Calculated properties

Calculations on the band of the bend of OH bonded to Si (the highest in wavenumber of 3 such; one mode per cell) at the reacting site before the step O-H* + (O)2Hf(NEtMe)2* → (O)3Hf(NEtMe)* + HNEtMe (earlier: Hf(NEtMe)4 binds at O-H and loses NEtMe as HNEtMe, then the grafted group loses NEtMe as HNEtMe to another O-H) on amorphous SiO2 with 4.1 OH/nm² (1.5 nm² supercell) with PBEsol (remark: not checked against measurements; one small patch, and a learned potential made the glass; rough, from few k-points) yield an infrared intensity (per cell, summed over both in-plane directions) of 120 km/mol.